Si nitride Si-N scission by NH3 (SiF3-NHSiH3 cluster, aqueous phase), 3 additional explicit water molecules, 1 M etchant, associative mechanism; PBE0-D3(BJ)/SMD//B3LYP-D4 (remark: this method missed its lab check; no saddle was found, so a constrained structure stands in for it; in ωB97M-V/SMD it lies below a neighboring minimum, so is no barrier from that side); relative Gibbs energy of TS1 (Si-O bond forming and H transfer, 25 °C, separated reactants taken as zero) 30.0 kJ/mol
pristine cobalt (0001) substrate, C atom (in C6H5S; bonded to H and 2 C, and to Co of the surface; C-C 1.43 to 1.44 Å, C-surface Co 2.32 Å; one of 2 alike) of reacted PhSH (split into C6H5S (on Co) and H (on Co)), coverage = 1.19/nm2; PBEsol ΔSCF on r²SCAN+rVV10 geometries (remark: its lab check passed, but had no case like this; other products may be lower); C 1s core-level binding energy (CLBE, Fermi-level reference, aligned to one measured peak) 284.72 eV
underdense amorphous InGaZnO4 of density 5.53 g/cm³, O atom (bonded to 1 Ga and 2 Zn at 1.79 to 1.99 Å), quenched, defect-free, sample ID 3; HSE06 on r²SCAN geometries (remark: such values missed their lab check; a learned potential made the glass); oxygen-17 quadrupolar coupling C_Q 5.08 MHz
CuAl (C2/m), Al-rich by 0.2 at.%, β = 125°; PBEsol + transition-state theory with r²SCAN vibrations (remark: the same calculation in r2SCAN missed its lab check on diffusion in compounds; leaves out a mechanism that could be faster; a lower path may exist); activation energy for net-transport (non-tracer) diffusion of whole formula units along the b axis at 300 °C 1.48 eV; base-10 logarithm of the formula-unit diffusion coefficient for net, non-tracer transport along [010], in cm²/s, at 100 °C -22.8; base-10 logarithm of the formula-unit diffusion coefficient for net, non-tracer transport along [010], in cm²/s, at 300 °C -15.7; base-10 logarithm of the formula-unit diffusion coefficient for net, non-tracer transport along [010], in cm²/s, at 400 °C -13.8
diamond cubic Si (Fd-3m), interstitial Mn, charge +2, spin 5/2, about Td symmetry, nucleus: Mn with 10 Si at 2.48 to 2.77 Å, part of the defect and with the most spin; PBEsol on HSE06 geometries (remark: transition-metal guests' couplings missed their lab check; the orbital term is left out, and may be large); isotropic ⁵⁵Mn HFC a_iso -68.0 MHz; ⁵⁵Mn dipolar HFC constant (A∥ − A_iso)/2 0.00 MHz
reaction NiF* → Ni* + F* on Ni-terminated δ-Ni2Si(100) (axes b < a < c); RPBE//rev-vdW-DF2 (remark: the saddle is mainly another motion than the bond's breaking); activation energy from the adsorbed reactant 0.12 eV
gaseous IrFCl2, name: dichlorofluoroiridium; ωB97M-V//ωB97X-D3(BJ); proportion of Ir 5d character in the extra electron's orbital in the optimised anion structure 72 %; proportion of Cl 3p character in the extra electron's orbital in the optimised anion structure 18 %; proportion of F 2p character in the extra electron's orbital in the optimised anion structure 7 %; r_rms of the extra electron's orbital in the relaxed anion 1.6 Å
porous organosilicate glass (SiCOH) with a CH3:Si ratio of 2:3 (Si27C18O45H54 model), reaction Si-O + HCl → Si-Cl + H-O of one molecule with one Si-O bond, attack on Si bonded to 3 O and 1 C, cleaving one typical 1.62 Å bond to O that bridges 2 Si at 141°; r²SCAN on r²SCAN+rVV10 geometries (remark: not checked against measurements; the glass is a bond-switching model); energy of the molecular precursor state relative to the gas-phase molecule plus the empty glass -0.22 eV
gadolinium-doped ZrO2 in the polar Pca2_1 phase, Gd on 18.8% of cation sites with compensating V_O on 4.69% of O sites, at zero stress, single quasirandom Zr26Gd6O61 supercell without domain walls, tensor axes: 1 long axis, 3 along P (P = 0 in fluorite); DFT-r2SCAN (remark: not checked against measurements; the polar phase is strongly distorted; a more distorted form of the stress-free polar phase is lower; linear only in small strains); stiffness coefficient C44 64 GPa; stiffness coefficient C55 53 GPa; stiffness coefficient C66 71 GPa
alpha-quartz SiO2 (P3221), Au on Si's site, charge +1, spin 1, about C1 symmetry, nucleus: O with 1 Si at 1.65 Å and 1 Au at 1.87 Å, 1.87 Å from the atom with the most spin, the higher in isotropic coupling's size of 2 such; DD-PBE0 on HSE06 geometries; isotropic part of the ¹⁷O hyperfine tensor -20.6 MHz; ¹⁷O dipolar hyperfine coupling T (A∥ = a_iso + 2T) -38.7 MHz; quadrupolar coupling constant χ of oxygen-17 9.56 MHz; integrated spin magnetization in the atom's Voronoi volume 0.461 electrons
gaseous RuOBr2, name: dibromooxoruthenium; ωB97M-V//ωB97X-D3(BJ) (remark: not checked against measurements; spin-contaminated); VDE (anion) 3.38 eV
Ru(chd) adsorbed on Ru(0001), chd: 1,3-cyclohexadiene; rev-vdW-DF2 (remark: this method missed its lab check); formation energy E_f with respect to solid ruthenium and gaseous CH4 and H2 5.57 eV
Be–B pair (neutral atoms, isolated), lowest state found, referenced to the free atoms; scalar-relativistic CCSD(T) (remark: not checked against measurements); V(r = 1.2 Å) 4.263 eV; V(r = 1.3 Å) 2.223 eV; V(r = 1.4 Å) 0.949 eV; V(r = 1.5 Å) 0.218 eV
the gas-phase ligand exchange GeCl4 + AlH3 → GeHCl3 + AlH2Cl; transition-state theory with Eckart tunneling on PBE0-D3(BJ)//ωB97X-D3(BJ) (remark: not checked against measurements; part of the path wasn't followed, so the barrier may be higher; overstated, as the saddle lies below the reactants); log10 k at 100 °C (high-pressure limit, k in cm³ molecule⁻¹ s⁻¹) -11.3; log10 k at 200 °C (high-pressure limit, k in cm³ molecule⁻¹ s⁻¹) -11.7; log10 k at 300 °C (high-pressure limit, k in cm³ molecule⁻¹ s⁻¹) -11.9; log10 k at 400 °C (high-pressure limit, k in cm³ molecule⁻¹ s⁻¹) -12.0
reaction Ir(Me-amd)(CO)2(g) → Ir(s) + CH3CHNCH3(g) + HCN(g) + 2 CO(g) + 1/2 H2(g), Me-amd: N,N'-dimethylacetamidinate; RPBE//rev-vdW-DF2 (remark: this method missed its lab check, putting depositions too far uphill); ΔE_el for the reaction 2.75 eV; thermodynamic driving force as ΔG of reaction at 200 °C, each gas at 1 bar 0.03 eV; thermodynamic driving force as ΔG of reaction at 300 °C, each gas at 1 bar -0.46 eV; thermodynamic driving force as ΔG of reaction at 400 °C, each gas at 1 bar -0.95 eV
hydrogen-containing amorphous carbon (36 at.% H, cell formula C96H54), one H2 molecule, at the bottleneck of one simulation cell, centered 1.87 Å from the nearest atom of the unperturbed glass, shortest guest–host contact H···H 1.81 Å; r²SCAN on r²SCAN+rVV10 geometries (remark: the same calculation in r2SCAN+rVV10 missed its lab check on average over such films; the glass is a bond-switching model); permeation energy barrier ΔE_perm (top of the easiest pathway through the glass, with the free gas as zero) 0.44 eV; migration barrier from the lowest-energy site to the highest saddle point on the most favorable path through the glass 0.49 eV
breaking of the Si-O bond in a cluster model of SiO2, SiF3-OSi(OH)3, on reaction with H2PO4⁻ in the aqueous phase, 3 additional explicit water molecules, 1 M etchant, associative mechanism; ωB97M-V/C-PCM//B3LYP-D4 (remark: this method missed its lab check); Gibbs free energy of activation ΔG‡ at 25 °C for the greatest climb from the reactants or any previously reached minimum 40.9 kJ/mol; decadic logarithm of the Eyring–Polanyi rate per bond in s⁻¹ at 25 °C with etchant at 1 mol dm⁻³ 5.6
lone Ru ad-atom on Mo(211); transition-state theory on RPBE with r²SCAN+rVV10's prefactor (remark: the same calculation in r2SCAN+rVV10 missed its lab check on barriers); rate constant k_hop(25 °C) per path, second easiest direction 1.5e-15 s⁻¹; rate constant k_hop(100 °C) per path, second easiest direction 4.1e-10 s⁻¹; rate constant k_hop(250 °C) per path, second easiest direction 0.00064 s⁻¹; rate constant k_hop(400 °C) per path, second easiest direction 1.8 s⁻¹
tetragonal (P42/nmc) HfO2 co-doped with Gd on 12.5% and Ti on 6.25% of the cation sites, with compensating vacancies on 3.12% of the O sites, zero external stress, random alloy modelled by one Hf26Gd4Ti2O62 SQS; r²SCAN+rVV10 (remark: the tetragonal cell is distorted, and is tetragonal only on average; nearer to cubic than to tetragonal); mean atomic charge of Gd from Bader analysis 2.22 e; mean atomic charge of Hf from Bader analysis 2.73 e; mean atomic charge of Ti from Bader analysis 2.33 e; mean atomic charge of O from Bader analysis -1.36 e
HZO (Pc), Si–C complex (Si_Hf–C_O), ordered alloy, lowest-energy configuration for each charge state; DFT-HSE06 (remark: not checked against measurements); V_rel (q = +1, E_F = VBM) 4.1 Å^3; relaxation volume at charge +1, Fermi level at the bottom of the conduction band 5.8 Å^3
amorphous In-Ga-Zn oxide (In:Ga:Zn = 5:1:3), In atom (bonded to 5 O; 3.44 Å from the defect) at an O vacancy holding one H (charge +1; as H on metal; the missing O was bonded to 3 In and 1 Zn; nearest metals In at 2.0 Å, In at 2.2 Å, Zn at 2.2 Å, In at 2.7 Å and In at 3.5 Å); DFT-r2SCAN (remark: not checked against measurements; a learned potential made the glass; without the cell's charged background, about 0.2 eV higher per unit of positive charge; with the core hole its sign may differ); initial-state ΔBE(In 1s) vs. the In mean in the defect-free film -0.37 eV; change in the atom's initial-state In 1s binding energy on introducing the defect -0.04 eV
amorphous Al2O3 with one added Cs atom, charge +1, Fermi level at the gap centre, ⟨lowest-energy site⟩ averaged over the simulation cells; DD-PBE0 on r²SCAN geometries (remark: not checked against measurements; a learned potential made the glass; the glass settled further in some cells); solution energy relative to a free Cs atom -1.19 eV
non-crystalline silicon oxycarbide containing 9 atom % C but no H (simulation cell Si42C10O64), reaction Si-C + NH3 → Si-NH2 + H-C of one molecule with one Si-C bond, on average for 3 bonds taken as representative; r²SCAN on r²SCAN+rVV10 geometries (remark: the same calculation in r2SCAN+rVV10 missed its lab check on reaction energies; the glass is a bond-switching model); ΔE_r with respect to the isolated gas molecule and the empty glass host (exothermic if < 0) 1.20 eV
substitutional Mn on the Ti site at the (101)-oriented head-to-tail 90° domain wall of tetragonal PbTiO3, charge: 0, defect position (nonpolar parent cell): (0.5, 0.5, 0.5), domain-wall area per defect: 89 Å²; r²SCAN on r²SCAN+rVV10 geometries (remark: not checked against measurements); defect binding energy at the domain wall, where positive values favor binding 0.072 eV; defect energy offset between the two domains, magnitude 0.001 eV
diffusion of the pair of substitutional Si and a vacancy on Ti sites along the Σ5 (210)[001] symmetric tilt grain boundary in rock-salt TiN; DFT-r2SCAN (remark: not checked against measurements; not relaxed in its magnetic state); defect segregation energy, E_seg, from the TiN bulk to the boundary (negative for attraction) -1.24 eV
a-In–Ga–Zn–O with cation ratio In:Ga:Zn = 2:1:1, O atom (bonded to 1 In, 1 Ga and 2 Zn at 1.85 to 2.20 Å), quenched, defect-free, sample ID 3; r²SCAN with semicore states (remark: such values missed their lab check; a learned potential made the glass); oxygen-17 quadrupolar coupling C_Q 2.91 MHz
Zr4CuP (P4/mcc), r²SCAN geometry; LAK; ρ₀λ product along a (constant mean free path approximation) 21.8 ×10⁻¹⁶ Ω m²; ρ₀λ product along c (constant mean free path approximation) 12.7 ×10⁻¹⁶ Ω m²; product of bulk resistivity and electron mean free path ρ_0λ (constant λ, conductivity averaged over directions) 17.6 ×10⁻¹⁶ Ω m²
PZT 50/50 (R3m), substitutional S impurity at the O site, Wyckoff position 9b, coordinated by 1 Ti and 1 Zr at 2.05 Å on average; r²SCAN with HSE06 band edges (remark: an unsure finite-size correction); zero-phonon line (ZPL) for electron capture at q = +6 2.48 eV; reorganisation energy λ for electron capture by a centre of charge +6 0.58 eV; mean energy of the phonons coupled to electron capture by a center of charge +6 60 meV; lower limit of the Huang-Rhys parameter for electron capture at q = +6 9.6; classical energy barrier to non-radiative electron capture by the defect in charge state +6 1.57 eV; emission FWHM at 300 K for electron capture in charge state +6 0.48 eV
aqueous cleavage of the B-O bond of B(OH)2-OPO(OH)2 (a cluster model of borophosphosilicate glass) by F⁻, 3 additional explicit water molecules, 1 M etchant, associative mechanism; ωB97M-V/C-PCM//B3LYP-D4 (remark: this method missed its lab check); Gibbs free energy of activation ΔG‡ at 25 °C for the greatest climb from the reactants or any previously reached minimum 36.0 kJ/mol; decadic logarithm of the Eyring–Polanyi rate per bond in s⁻¹ at 25 °C with etchant at 1 mol dm⁻³ 6.5
otherwise clean AlN(11-20), reaction NH2* → NH* + H* (decomposition of an adsorbed fragment; the group's H moves to a surface N atom that is three or more bonds from its site, and its N atom bonds to a surface Al atom that is two bonds from its site) at two bonded surface atoms (Al-NH2 and N-H), 1.07 nm² surface cell; r²SCAN+rVV10; product bond length r(H–N) for the newly formed bond 1.02 Å; product bond length r(N–Al) for the newly formed bond 1.94 Å
gaseous Al(N(CH3)2)2Br; PBE0-D3(BJ); dipole moment μ 2.15 D; ε_HOMO -6.24 eV; theoretical energy gap between the HOMO and LUMO 5.72 eV; zero-point vibrational energy 436.8 kJ/mol; S⦵ at 298 K 451 J/(mol K)
interstitial H near the interface of amorphous HfO2 on monolayer MoS2, 4.3 Å into the amorphous HfO2 from interface 1, bonded to 1 Hf + 1 O at charge +1, bonded to 2 Hf at charge -1, Fermi level at the VBM of monolayer MoS2, against H2 molecules; r²SCAN+rVV10 (remark: one site in one model; not checked against measurements); defect formation energy in charge state +1 -1.71 eV; defect formation energy in charge state 0 2.45 eV